1. AlTi2TaB8 [P6/mmm, #191]: HISS+SOC density of states within about 0.4 eV of the Fermi energy 0.159 states/eV per atom